formula  symmetry  functional  result
ZrSrSe3  Pnma  GW (G0W0@r2SCAN)  calculated lowest direct bandgap 1.07 eV; quasiparticle residue at the top of the valence band 0.76; quasiparticle renormalization factor Z at the CBM 0.76; calculated E_g (with SOC) 1.03 eV; calculated spin-orbit-corrected direct band-gap energy 1.03 eV
Al2PbGeO6  C2/c  r2SCAN shifted to the HSE06 gap  long-wavelength index of refraction 1.81; ε_∞ 3.27; RI at 589 nm 1.84; Δn (long-wavelength limit) 0.067; birefringence (λ = 589 nm) 0.070; V-number 33
FrTaBr6  C2/c  r2SCAN+rVV10  convex hull distance ΔE_hull 0.0 meV/atom; mass density 5.51 g cm⁻³; ΔH_f (incl. SOC) -1.355 eV atom⁻¹
PuCrAcO6  P-31c  r²SCAN  NN Cr–O separation 1.97 Å; NN Pu–O separation 2.08 Å; NN Ac–O separation 2.53 Å
CsAlN4H8  P4/n  r2SCAN+rVV10  conduction-band density-of-states effective mass 0.41 m₀; effective density of states at the conduction band edge at 300 K 6.5e+18 cm^-3; energy offset of the second conduction band from the first 0.97 eV; m_h* 6.8 m₀; density of states effective mass of holes 11 m₀; effective DOS N_v (T = 300 K) 9.4e+20 cm^-3
CrCu7  Fm-3m  r²SCAN  bare conduction-electron plasma energy E_p 5.55 eV; lowest-energy plasmon 10.69 eV; −ε_1/ε_2 at 633 nm 0.78; solar absorptance at zero transmittance 30 %; T_vis of a 10 nm film 27 %; average imaginary part of the interband relative permittivity (800–2500 nm) 46
Ga5CuTe8  P-42m  r2SCAN+rVV10  volume 29.7 Å3/atom
Rh3PuB2  P6/mmm  r²SCAN  Fermi-level density of states 0.43 per eV per atom